Calculated properties

gaseous Mo(iPrCp)⁺, triplet, rearranged, cation of: (isopropylcyclopentadienyl)molybdenum by B2GP-PLYP-D3(BJ)//ωB97X-D3(BJ) => relative electronic energy of the quintet state (triplet = 0) 0.34 eV
gaseous Re(O)H, name: hydridooxorhenium by ωB97M-V//ωB97X-D3(BJ) (remark: a ground state's spin is unsure) => relative electronic energy of the quintet state (triplet = 0) 0.09 eV
gaseous IrF4⁺, triplet, cation of: iridium tetrafluoride by r2SCAN-D4//ωB97X-D3(BJ) (remark: a ground state's spin is unsure) => relative electronic energy of the quintet state (triplet = 0) 0.28 eV, ΔE(triplet → singlet) excluding zero-point energy 0.68 eV
gaseous MoO(OEt)⁻, triplet, anion of: ethoxooxomolybdenum by PBE0-D3(BJ)//ωB97X-D3(BJ) => relative electronic energy of the quintet state (triplet = 0) 0.23 eV
gaseous WCl(OH), name: chloro(hydroxo)tungsten by r2SCAN-D4//ωB97X-D3(BJ) (remark: a ground state's spin is unsure) => relative electronic energy of the quintet state (triplet = 0) -0.24 eV
gaseous Mo(EtCp)(CO)⁻, triplet, anion of: carbonyl(ethylcyclopentadienyl)molybdenum by r2SCAN-D4//ωB97X-D3(BJ) (remark: a ground state's spin is unsure) => relative electronic energy of the quintet state (triplet = 0) 0.02 eV
gaseous WS, name: tungsten monosulfide by PBE0-D3(BJ)//ωB97X-D3(BJ) (remark: a ground state's spin is unsure) => relative electronic energy of the quintet state (triplet = 0) -0.15 eV
gaseous RhCl(OH)⁺, triplet, cation of: chloro(hydroxo)rhodium by PBE0-D3(BJ)//ωB97X-D3(BJ) => relative electronic energy of the quintet state (triplet = 0) 0.05 eV